First-principles data

We ran HSE06 on r2SCAN geometries on the inversion domain boundary of the type IDB* on (10-10) in InN (space group P63mc) (under 3% compressive strain along the plane's normal, counting the work against that constant stress, repeated every 30 Å) (remark: not checked against measurements; a shift away from the gap comes only from the repetition) and found that its computed band gap narrowing is -0.019 eV, its valence band edge relative to the perfect crystal's is 0.001 eV and its conduction band edge relative to the perfect crystal's is 0.020 eV.

When the reaction [C6H5N]H* + Ru(EtCp)2 → [C6H5N]Ru(EtCp)* + EtCpH (Ru(EtCp)2 = bis(ethylcyclopentadienyl)ruthenium) at a full inhibitor layer of aniline (bound by aniline → C6H6N* + ½ H2; 3.4 per nm²) on bare WC(0001), ending in W (0.88 nm² supercell) is calculated with r2SCAN+rVV10 (remark: not checked against measurements), the transition-state energy (relative to the separated reactants) is 1.25 eV, the reaction energy (from the separated reactants to the adsorbed products) is 0.56 eV and the reaction energy (from the separated reactants to the separated products) is 2.10 eV.

When a silicon interstitial in beta-N4Si3 (net magnetization 1 μB (q = +3), 0 μB (q = +2), metastable geometry for q = +2) is calculated with DFT (r2SCAN) (remark: one charge would lose its carrier to a band; this method missed its lab check), the transition level above valence band (+3/+2) is -0.22 eV and the transition level below conduction band (+3/+2) is 5.21 eV.

When the gas-phase dissociative electron attachment e⁻ + MgCl(OiPr) → MgCl⁻ + OiPr is calculated with r2SCAN-D4//ωB97X-D3(BJ) (remark: not checked against measurements), the thermochemical threshold energy at 0 K is 2.46 eV.